First-principles data

gold tin antimonide (AuSn3Sb2) (space group #71) by r2SCAN+rVV10 => ratio of absorption cross-section to particle volume for a small sphere suspended in water at wavelengths of 400 to 700 nm 6.8 μm²/μm³, ratio of absorption cross-section to particle volume for a small sphere suspended in water at wavelengths of 700 to 1350 nm 1.5 μm²/μm³
YZr8 intermetallic (space group #139) by r2SCAN => ratio of absorption cross-section to particle volume for a small sphere suspended in water at wavelengths of 400 to 700 nm 16 μm²/μm³, ratio of absorption cross-section to particle volume for a small sphere suspended in water at wavelengths of 700 to 1350 nm 4.9 μm²/μm³
La6GeSb2Se3 (space group #12) by r2SCAN+rVV10 => ratio of absorption cross-section to particle volume for a small sphere suspended in water at wavelengths of 400 to 700 nm 12 μm²/μm³, ratio of absorption cross-section to particle volume for a small sphere suspended in water at wavelengths of 700 to 1350 nm 9.0 μm²/μm³
CaMg2Ru intermetallic (space group #63) by r2SCAN => ratio of absorption cross-section to particle volume for a small sphere suspended in water at wavelengths of 400 to 700 nm 17 μm²/μm³, ratio of absorption cross-section to particle volume for a small sphere suspended in water at wavelengths of 700 to 1350 nm 5.9 μm²/μm³
La4Pt3Ag intermetallic (space group #25) by r2SCAN => ratio of absorption cross-section to particle volume for a small sphere suspended in water at wavelengths of 400 to 700 nm 19 μm²/μm³, ratio of absorption cross-section to particle volume for a small sphere suspended in water at wavelengths of 700 to 1350 nm 9.0 μm²/μm³
Ca2MgGa6 (space group P-3m1) by r2SCAN => ratio of absorption cross-section to particle volume for a small sphere suspended in water at wavelengths of 400 to 700 nm 12 μm²/μm³, ratio of absorption cross-section to particle volume for a small sphere suspended in water at wavelengths of 700 to 1350 nm 3.4 μm²/μm³
magnesium palladium silicide (Mg2PdSi) (space group #160) by r2SCAN => ratio of absorption cross-section to particle volume for a small sphere suspended in water at wavelengths of 400 to 700 nm 20 μm²/μm³, ratio of absorption cross-section to particle volume for a small sphere suspended in water at wavelengths of 700 to 1350 nm 7.7 μm²/μm³
platinum zinc antimonide (Pt15Zn4Sb) (space group #123) by r2SCAN => ratio of absorption cross-section to particle volume for a small sphere suspended in water at wavelengths of 400 to 700 nm 12 μm²/μm³, ratio of absorption cross-section to particle volume for a small sphere suspended in water at wavelengths of 700 to 1350 nm 3.8 μm²/μm³